Computed values

At the r2SCAN+U level, Sr2YCu2AlO7 (space group Ima2) shows a field gradient Vzz (Sr) of 2.93 ×10²¹ V/m², a field gradient's asymmetry (Sr) of 0.52, a quadrupole coupling size (Sr) of 21.6 MHz, a highest NQR line (Sr) of 3.52 MHz, a field gradient Vzz (Y) of -3.13 ×10²¹ V/m² and a field gradient's asymmetry (Y) of 0.10.

According to r2SCAN+U, PaHfMoO6 (space group P-31c) has a field gradient Vzz (Hf) of 20.8 ×10²¹ V/m², a field gradient's asymmetry (Hf) of 0.00, a quadrupole coupling size (Hf) of 1696 MHz, a highest NQR line (Hf) of 363 MHz, a field gradient Vzz (Mo) of 1.84 ×10²¹ V/m² and a field gradient's asymmetry (Mo) of 0.00.

According to r2SCAN+rVV10, Rb2Hg2UBr6 (space group C2/m) has a field gradient Vzz (Rb) of 1.85 ×10²¹ V/m², a field gradient's asymmetry (Rb) of 0.38, a quadrupole coupling size (Rb) of 5.98 MHz and a highest NQR line (Rb) of 3.06 MHz.

According to r2SCAN+rVV10, AlAtBr6 (space group P21) has a field gradient Vzz (Al) of -1.68 ×10²¹ V/m², a field gradient's asymmetry (Al) of 0.73, a quadrupole coupling size (Al) of 5.97 MHz, a highest NQR line (Al) of 1.65 MHz, a field gradient Vzz (At) of -357 ×10²¹ V/m² and a field gradient's asymmetry (At) of 0.07.

According to DFT (r2SCAN), Rh2GaB2 (space group I4/mmm) has a field gradient Vzz (Rh) of -3.43 ×10²¹ V/m², a field gradient's asymmetry (Rh) of 0.00, a field gradient Vzz (Ga) of 2.02 ×10²¹ V/m², a field gradient's asymmetry (Ga) of 0.00, a quadrupole coupling size (Ga) of 8.34 MHz and a highest NQR line (Ga) of 4.17 MHz.

At the r2SCAN+rVV10 level, C12H14N4NiO6 (space group P-1) shows a field gradient Vzz (Ni) of -4.17 ×10²¹ V/m², a field gradient's asymmetry (Ni) of 0.32, a quadrupole coupling size (Ni) of 16.4 MHz and a highest NQR line (Ni) of 8.31 MHz.

At the DFT (r2SCAN) level, LaNi3Ir2 (space group Cmmm) shows a field gradient Vzz (La) of -6.90 ×10²¹ V/m², a field gradient's asymmetry (La) of 0.79, a quadrupole coupling size (La) of 34.3 MHz and a highest NQR line (La) of 6.86 MHz.

At the r2SCAN+rVV10 level, Y6As5Te (space group C2/m) shows a field gradient Vzz (Te) of -0.36 ×10²¹ V/m² and a field gradient's asymmetry (Te) of 0.74.